Calculated properties

r2SCAN+rVV10 predicts that BeLi2Se2 [P-4m2, #115] has a theoretical density of 3.73 g/cm3, a ΔE vs. competing phases of 113 meV/atom and a cohesive energy per atom of 3.62 eV per atom. r2SCAN+rVV10 gives Ba2P3Pd [P21/c, #14] a calculated energy band gap of 0.0 eV. an optimally tuned hybrid (PBE-based, with a spin-orbit correction) predicts that orthorhombic SrSnO3 [Pnma] has a min. direct gap minus E_g (optimally tuned hybrid DFT) of 0.04 eV. r2SCAN, from the optical spectrum predicts that Ba2BiMgO6 [Fm-3m, #225] has a free-carrier plasma energy of 1.53 eV. DFT-r2SCAN predicts that cubic Laves phase Pd2Sr has a calculated energy band gap of 0.0 eV. r2SCAN, harmonic gives CuIrRhSn [F-43m, #216] (element: Sn) a min. optical phonon freq. at Γ (DFT-r2SCAN, neg. if imag.) of 147 1/cm, a highest zone-centre mode frequency from r²SCAN, neglecting LO–TO splitting of 205 1/cm, a r2SCAN frequency of the softest cell-doubling mode (imaginary shown as negative) of 67 1/cm, a max. imag. phonon freq. (r2SCAN, listed as negative, 0 if none) of 0 1/cm, a highest lattice vibrational frequency from the r2SCAN meta-GGA of 231 1/cm and a r²SCAN mean phonon frequency of 150 1/cm. DFT-r2SCAN predicts that CaCo2PdO6 [C2/m] has a formation energy per atom of -1.5 eV per atom. r2SCAN+D4 gives α-MoO3 a formation energy per atom of -2.1 eV per atom. Experimentally, it has a formation enthalpy of -180.3 kcal/mol (orthorhombic MoO3 type, 298 K). r2SCAN+D4 predicts that Cl2CuH4N [I-4, #82] has a V/N of 12 Å^3/atom. r2SCAN+rVV10 predicts that BaF2 [P-3m1, #164] has a static dielectric constant of 10. When BaF2 (Fm-3m) is measured, the static permittivity is 7.34. DFT-r2SCAN predicts that CaPtSn [F-43m, #216] has a magnetization M of 0.0 μ_B/atom. DFT-r2SCAN gives NaBiCl4 [I41/a] a formation energy per atom of -1.4 eV per atom. r2SCAN+rVV10 predicts that Ag2LuO4Sc [R-3m, #166] has a magnetization M of 0.0 μ_B/atom. DFT-HSE06 predicts that Cu2In2S6Si [Cc, #9] has a formation energy per atom of -0.6 eV per atom. r2SCAN+rVV10 gives Li2PtRh [P-6m2, #187] a formation energy per atom of -0.4 eV per atom. DFT-r2SCAN gives double perovskite Ba2O6ScTa an optical dielectric constant of 4.55, a lowest Γ-point optical vibrational wavenumber of 112 1/cm, a highest zone-centre phonon wavenumber with the longitudinal-optical (LO) correction of 812 1/cm and an average polar-mode frequency ⟨ω⟩ of 177 1/cm.